Simulation summary

* hafnium silicate (I41/amd), F_O-Ti_Hf associate, in its lowest form at each charge: DFT-HSE06 (remark: not checked against measurements) algebraically smallest eigenvalue of P_ij, the elastic dipole tensor, in the +1 charge state with E_F at the valence-band edge (positive if the crystal expands) -11.9 eV, elastic dipole P_mid (intermediate eigenvalue, positive for outward expansion of the crystal), charge +1, E_F = VBM -7.6 eV, largest eigenvalue of the defect force-dipole tensor at charge +1, with the Fermi level at the valence band edge (positive when the defect expands the lattice) -3.7 eV
* wurtzite ZnO(0001) thin film sandwiched between WSi2(110) electrodes under short-circuit conditions, 8 cation planes thick, tetragonal WSi2 strained to fit the film, abrupt single-domain model, planes counted from the interface that the polarization points away from: r2SCAN+rVV10 (remark: not checked against measurements; the electrode is strained by up to 5.8%) out-of-plane polar displacement of cations relative to anions in cation layer 7 0.65 Å, out-of-plane polar displacement of cations relative to anions in cation layer 8 0.72 Å
* reaction SiH2I2(g) + Si2Cl6(g) → SiH2ISiCl3(g) + SiCl3I(g): ωB97X-D3(BJ) ΔS‡ (298 K, 1 bar, singlet path, vs. separated reactants) -180.9 J/(mol K), zero-point energy correction to the activation enthalpy from separated reactants (singlet pathway) -0.6 kJ/mol
* first transition state of HF-induced aqueous scission of the Si-Si bond in SiF3-SiH2OH, a silicon cluster model, 3 further explicit waters, etchant at 1 mol/L, associative path; at this point: Si-F forms, Si-O forms and H transfer: ωB97M-V/SMD//B3LYP-D4 Wiberg bond index of the Si–Si bond to the leaving group 0.87, IAO net charge q(Si) of the central atom 1.63 e, q_IAO(leaving Si) 0.73 e
* a Si dangling bond (backed by three C) near the interface of SiO2 on the polar faces of 4H-SiC, 0.8 Å into the 4H-SiC from interface 1, the Si face, (0001), of 4H-SiC against SiO2, total charge 0, reaction: Si-H + H′2 → Si-H′ + HH′: r2SCAN + harmonic transition-state theory (remark: one path at one site in one model; an end point may not be fully relaxed; the products have a lower arrangement; only H's modes are counted; no tunnelling; the same calculation in HSE06 missed its lab check) H/D KIE for the reverse step at 125 °C 2.4, H/D KIE for the reverse step at 400 °C 2.0
* cleavage of the Si–Sb bond between Si(OH)3 and SbH2 by HF2⁻ (aq), cluster model of antimony-doped Si, 3 further explicit waters, etchant at 1 mol/L, associative path: B3LYP-D4/C-PCM (remark: this method missed its lab check) Gibbs free energy increase at 25 °C between the two points that define the ωB97M-V barrier 60.1 kJ/mol
* HCl-dosed β-Si3N4(0001) (5.3 nm⁻² HCl on 6.0 nm⁻² NH2 and 6.0 nm⁻² NH), one impact of a neutral 25 eV Ar atom, incident along the normal, aimed at a point 0.1 Å from the highest Si atom, on a line that passes 1.22 Å from H 4.1 Å above the top and 0.33 Å from H 3.1 Å above the top, slab at 0 K: r2SCAN molecular dynamics (remark: one trajectory, not a mean) maximum depth d_max of Ar below the topmost host atom (negative above it) -0.23 Å, minimum projectile–Cl distance along the trajectory 2.20 Å, minimum projectile–H distance along the trajectory 1.54 Å, minimum projectile–N distance along the trajectory 1.89 Å, minimum projectile–Si distance along the trajectory 2.38 Å
* ordered Hf0.5Zr0.5O2 (Cmmm), Cu_Zr: DFT-r2SCAN shortest Cu–O separation, defect charge +3 1.86 Å, Δr(Cu) from the lattice site, q = +3 0.21 Å, shortest Cu–O separation, defect charge +2 1.88 Å, Δr(Cu) from the lattice site, q = +2 0.23 Å